Simulation summary

formula & system & theory & remark & result \\
\hline
amorphous In-Ga-Zn oxide (In:Ga:Zn = 2:3:1) & 12 Zn atoms, defect-free, quenched sample 3 & r2SCAN meta-GGA & not checked against measurements; a learned potential made the glass & mean initial-state Zn 1s binding-energy shift (of the 6 bonded to 4 O, relative to the mean of all) -0.06 eV; mean initial-state Zn 1s binding-energy shift (of the 5 bonded to 5 O, relative to the mean of all) -0.03 eV \\
amorphous InZnO_x (In/Zn = 2/1) & 24 Zn atoms, defect-free, quenched sample 6 & r2SCAN meta-GGA & not checked against measurements; a learned potential made the glass & mean initial-state Zn 1s binding-energy shift (of the 19 bonded to 4 O, relative to the mean of all) 0.06 eV; mean initial-state Zn 1s binding-energy shift (of the 4 bonded to 5 O, relative to the mean of all) -0.45 eV \\